Q: What does DFT (PBEsol) give for a neutral O vacancy in La3ZrO (space group Pm-3m) (40-atom cell, from the pure elements)?
A: The E_form is 6.82 eV.

Task: estimate the DFT (r2SCAN) result for a neutral Na interstitial in Cs2NaFeBr6 (space group I4/mmm) (30-atom cell, from the pure elements) (remark: not the ground state).
Answer: E_form -1.89 eV

Task: estimate the DFT-LDA result for a neutral Ga-on-Mg antisite in MgZnGa4O8 (space group R3m) (56-atom cell, from the pure elements) (remark: doubtful: it includes the strain energy of another functional's geometry).
Answer: E_form 2.99 eV

Task: estimate the DFT (r2SCAN) result for a neutral Hf monovacancy (site 1 of 2) in SnHf4C2As (space group P-6m2, hexagonal) (32-atom cell, from the pure elements).
Answer: E_form 5.17 eV

Q: What does OFR2 give for a neutral Fe-on-Zn antisite in WFe4Zn (space group F-43m) (24-atom cell, from the pure elements) (remark: doubtful: it includes the strain energy of another functional's geometry)?
A: The E_form is 0.11 eV.

Task: estimate the hybrid DFT (HSE06) result for neutral F in an interstitial position in PbScIO6 (space group P312, trigonal) (27-atom cell, from the pure elements) (remark: doubtful: it includes the strain energy of another functional's geometry).
Answer: E_form -0.34 eV

Task: estimate the DFT (PBEsol) result for a neutral Pt-on-La antisite defect in Ga3ZnPt4La2 (space group P-4m2, tetragonal) (30-atom cell, from the pure elements).
Answer: E_form 3.33 eV

Task: estimate the DFT (PBEsol) result for a neutral Sb vacancy in SrScSb (space group I4/mmm) (30-atom cell, from the pure elements).
Answer: E_form 3.92 eV

Q: What does BLYP give for a neutral N monovacancy (2-fold site) in HPN2 (space group P2_12_12_1, orthorhombic) (32-atom cell, from the pure elements) (remark: doubtful: it includes the strain energy of another functional's geometry)?
A: The E_form is 2.52 eV.

Q: What does DFT (PBEsol) give for a neutral Te monovacancy in a sheet of Zr2Se3Te (36-atom cell, from the pure elements)?
A: The E_form is 1.74 eV.

Task: estimate the DFT (PBEsol) result for a neutral In monovacancy (site 1 of 2) in Ga3In5Te8 (space group I4/mmm, tetragonal) (32-atom cell, from the pure elements).
Answer: E_form 0.56 eV

Task: estimate the SevenNet-0 (machine-learned potential) result for a neutral Ti-on-Ru antisite defect (site 2 of 3) in Ru6NbTa2Ti3 (space group I4mm, tetragonal) (24-atom cell, from the pure elements).
Answer: E_form 0.92 eV

Q: What does MACE-MPA-0+D3(BJ) (machine-learned potential) give for a neutral Ca monovacancy in SnCaAs2O8 (space group C2/m, monoclinic) (48-atom cell, from the pure elements)?
A: The E_form is 9.88 eV.

Q: What does hybrid DFT (HSE06) give for a neutral Ni monovacancy (next to 2 Ag, 1 Au, 3 In and 4 Ni) in In2Ag3AuNi6 (space group P3m1, trigonal) (36-atom cell, from the pure elements) (remark: doubtful: it includes the strain energy of another functional's geometry)?
A: The E_form is 0.43 eV.

Task: estimate the SG4 result for a neutral C monovacancy in Ti2CF2 MXene (35-atom cell, from the pure elements) (remark: doubtful: it includes the strain energy of another functional's geometry).
Answer: E_form 3.10 eV

Task: estimate the DFT (PBEsol) result for a neutral Mg monovacancy (site 2 of 2) in Hg5Mg2Te7 (space group Cm, monoclinic) (42-atom cell, from the pure elements) (remark: doubtful).
Answer: E_form 3.36 eV

Task: estimate the MACE-MPA-0 (machine-learned potential) result for a neutral B monovacancy in Al2GaBAs4 (space group Pmm2, orthorhombic) (64-atom cell, from the pure elements).
Answer: E_form 0.40 eV

Task: estimate the PET-OMat-S+D3(BJ) (machine-learned potential) result for a neutral Br interstitial in KAs4O6Br (space group P6/mmm) (36-atom cell, from the pure elements).
Answer: E_form 0.98 eV

Task: estimate the MACE-MPA-0 (machine-learned potential) result for a neutral Ni-on-S antisite defect (next to 1 Co, 1 Cu and 2 Ni) in NiCoCuS4 (space group Imma, orthorhombic) (28-atom cell, from the pure elements).
Answer: E_form 2.36 eV

Task: estimate the rev-vdW-DF2 result for a neutral Y-on-Al antisite defect (5-fold site) in Al4AuPdY2 (space group Amm2, orthorhombic) (32-atom cell, from the pure elements) (remark: doubtful: it includes the strain energy of another functional's geometry).
Answer: E_form 1.61 eV

Q: What does vdW-DF-C09 give for a neutral Mg interstitial in MgHg4Te5 (space group Cm) (30-atom cell, from the pure elements) (remark: doubtful: it includes the strain energy of another functional's geometry)?
A: The E_form is 0.29 eV.

Q: What does DFT (PBEsol) give for neutral H in an interstitial position in HfCs2BrI5 (space group I4mm, tetragonal) (36-atom cell, from the pure elements)?
A: The E_form is 1.95 eV.

Task: estimate the WC result for a neutral Hg vacancy (site 4 of 5) in Be2Hg5Te7 (space group Cm) (42-atom cell, from the pure elements) (remark: doubtful: it includes the strain energy of another functional's geometry).
Answer: E_form 1.09 eV

Q: What does rev-vdW-DF2 give for a neutral Se monovacancy (site 2 of 2) in PtSc6P2Se3 (space group P-1, triclinic) (36-atom cell, from the pure elements) (remark: doubtful: it includes the strain energy of another functional's geometry)?
A: The E_form is 4.33 eV.